1. ZrTi₅S₈ (space group Cmmm, #65): DFT (r2SCAN) maximum distance from Ti to its first-shell neighbors 2.505 Å
2. Ti₄CN₃ (space group Cmmm, #65), under uniaxial strain of -0.8% in the [010] direction: DFT (r2SCAN) maximum distance from Ti to its first-shell neighbors 2.146 Å, avg. transverse strain εT 0.160 %
3. Ti₄PtNiAl₆ (space group Imm2, #44): DFT (r2SCAN) maximum distance from Ti to its first-shell neighbors 2.939 Å
4. Ta₃W₃Ti₂ (space group Immm, #71), at 8 gigapascals: DFT (r2SCAN) maximum distance from Ti to its first-shell neighbors 3.271 Å, (V − V0)/V0 -3.554 %
5. C₂H₁₂F₆N₆Ti (space group C2/m, #12), +2.4% biaxial strain parallel to (001): HSE06+D3 maximum distance from Ti to its first-shell neighbors 1.874 Å, strain component in the direction normal to (001) -2.470 %
6. Ti5Al (space group Cmmm), -0.8% biaxial strain in the (001) plane: DFT (r2SCAN) maximum distance from Ti to its first-shell neighbors 2.899 Å, strain component in the direction normal to (001) 0.929 %
7. Ti2Co3NiSiGe3 (space group P1), -1% uniaxial strain along [100]: DFT (r2SCAN) maximum distance from Ti to its first-shell neighbors 3.218 Å, avg. transverse strain εT 0.245 %
8. HfTi₂Se₆ (space group C2/m, #12), -2.4% biaxial strain parallel to (001): DFT (r2SCAN) maximum distance from Ti to its first-shell neighbors 2.586 Å, strain component in the direction normal to (001) 3.167 %
9. ZrTi₂V₆ (space group C2/m, #12), at 10 gigapascals: DFT (PBEsol) maximum distance from Ti to its first-shell neighbors 2.999 Å, (V − V0)/V0 -5.894 %
10. ramsdellite TiO2 (space group Pnma), +1.2% uniaxial strain along [001]: hybrid DFT (HSE06) maximum distance from Ti to its first-shell neighbors 2.069 Å, avg. transverse strain εT -0.312 %
11. titanium orthosilicate (TiSiO₄) (space group Pmmm, #47): DFT (PBEsol) maximum distance from Ti to its first-shell neighbors 1.994 Å
12. TiMo₃Se₆Te₂ (space group Imm2, #44), at 8 gigapascals: r²SCAN+D3(BJ) maximum distance from Ti to its first-shell neighbors 2.537 Å, (V − V0)/V0 -11.65 %